At the B2GP-PLYP-D3(BJ)//ωB97X-D3(BJ) level, gaseous TiS (name: titanium monosulfide) (remark: the singlet is spin-contaminated, so the true gap is probably about twice this) shows an electronic energy difference (singlet minus triplet) of 0.25 eV.
According to rev-vdW-DF2, an ordered monolayer of the phosphonic acid C10H6F17O3P (R-PO(OH)2 → RPO3H* + ½ H2, R = 1H,1H,2H,2H-perfluorodecyl) on (110) face of bare molybdenum (2.38 molecules/nm², 1 per cell) (remark: this kind of calculation missed its lab check) has a molecular layer thickness, taken as the vertical distance from the uncoated surface's top atom to the layer's top atom, H not counted of 12.1 Å.
At the B2GP-PLYP-D3(BJ)//ωB97X-D3(BJ) level, the gas-phase dissociative electron attachment e⁻ + CHFCl2 → CFCl2 + H⁻ (remark: not checked against measurements) shows a thermodynamic threshold (T = 0 K) of 3.52 eV.
According to rev-vdW-DF2, the reaction Ru(EtCp)(dmpd)* → Ru(CH3C(CH2)CC(CH2)CH3)(EtCp)* + H* on Ru(10-11) (dmpd: 2,4-dimethylpentadienyl) (remark: this method missed its lab check) has an activation energy (Ea) relative to the adsorbed reactant state of 0.87 eV and an energy of the activated complex relative to the reactant in the gas phase of -0.93 eV.
According to r²SCAN + T-matrix and Boltzmann transport, the Al_B defect in zinc-blende BP (No. 216) (zero net charge) (remark: this method missed its lab check) has a lattice thermal conductivity at room temperature for a defect concentration of 1 × 10¹⁷ cm⁻³ of 471 W/(m K), a lattice component of the thermal conductivity at room temperature with 1 × 10¹⁸ defects per cm³ of 458 W/(m K), a lattice thermal conductivity at room temperature for a defect concentration of 1 × 10¹⁹ cm⁻³ of 386 W/(m K), a lattice thermal conductivity κL (300 K, 1e20 defects/cm³) of 229 W/(m K) and a lattice thermal conductivity (LTC) with 1 × 10^21 defects/cm^3 at room temperature of 94.5 W/(m K).
According to r2SCAN, wurtzite Al₀.₇₅Sc₀.₂₅N with 16.7% Y on the cation sublattice ((0001) layer biaxially strained by -2%, one Al₂₈Sc₁₂Y₈N₄₈ quasirandom cell, no configurational averaging) (remark: the same calculation in r2SCAN+rVV10 missed its lab check) has an ε∞ (E ⊥ c) of 5.21 and an electronic contribution-only relative permittivity ε∞,33, 3 ∥ c of 5.37.
At the PW6B95-D3(BJ)//ωB97X-D3(BJ) level, the gas-phase protolysis RhCl(CO)2 + CH3CH(CH3)OH → Rh(CH3CH(CH3)O)(CO)2 + HCl (remark: the same calculation in ωB97M-V missed its lab check on transition metals' reaction enthalpies) shows a heat of reaction ΔH at 298 K of 48.7 kJ/mol.
According to r²SCAN-D4//PBE0-D3(BJ), the gas-phase reaction HfI4 + H2O → HfI3(OH) + HI (remark: not checked against measurements; the barrier from the reactants' complex may be much higher) has a ΔH^‡ at 298 K for one step, referenced to isolated reactants of 10.2 kJ/mol.
According to detailed balance with unit sticking on optB88-vdW//rev-vdW-DF2, F atom adsorbed on the Si-terminated TaSi₂(10-12) surface (remark: the same calculation in rev-vdW-DF2 missed its lab check on binding energies) has a log10 of the thermal desorption rate constant k_des in s⁻¹ at 200 °C of -39.1, a log10 of the thermal desorption rate constant k_des in s⁻¹ at 300 °C of -29.8 and a log10 of the thermal desorption rate constant k_des in s⁻¹ at 400 °C of -23.2.
At the HSE06 + Boltzmann transport with a constant relaxation time level, Ti5CuSb3 (P63/mcm) (r2SCAN structure) (remark: the same calculation in r2SCAN missed its lab check on Hall coefficients for a constant mean free path; so anisotropic that a polycrystal's value can lie far from the mean) shows a 295 K ordinary Hall coeff. (low field, B along a, − for electrons, + for holes) of 6.67 ×10⁻¹⁰ m³/C, a 295 K low-field ordinary Hall coefficient (B along c, electrons negative, holes positive) of -13.0 ×10⁻¹⁰ m³/C and a direction-averaged ordinary low-field Hall coefficient RH at 295 K (negative for electrons) of 0.117 ×10⁻¹⁰ m³/C.
According to r²SCAN+rVV10, the etch step (*O)3Si(SH) + HF(g) + H2O(g) → (*O)2SiF(SH) + *OH + H2O(g) (HF breaking the Si-O back bond, with H2O as the proton's relay) on (101) surface of α-cristobalite SiO₂ with a single-silanol density of 4.9 nm⁻² (in-plane cell area of 1.63 nm²) has an E_HOMO (slab, before reaction, vs. vacuum) of -7.30 eV, a lowest unoccupied orbital energy of the initial slab on the absolute vacuum scale of -1.63 eV, an E_HOMO of the reacted slab (E_vac = 0, any gas product removed) of -7.39 eV and a vacuum-referenced energy of the slab's lowest unoccupied state after reaction and desorption of any volatile product of -1.48 eV.
At the r²SCAN ΔSCF level, an O atom (neighbours Zn at 1.90 Å (which has 5 O), In at 2.01 Å (4 O), In at 2.03 Å (5 O)) in amorphous InGaZnO4 of low density (4.75 g/cm³) (defect-free, quenched sample 2) (remark: not checked against measurements; a learned potential made the glass) shows an O 1s core-level shift (CLS) from the mean O binding energy in the pristine film of -0.64 eV.